Simulation summary

P at the Σ11 (113)[1-10] symmetric tilt grain boundary in fcc Ag, substituting on the most open Ag site, one solute atom per 0.70 nm²
functional: r2SCAN meta-GGA
remark: this method missed its lab check
segregation energy from a substitutional site in bulk Ag (negative if bound): 0.12 eV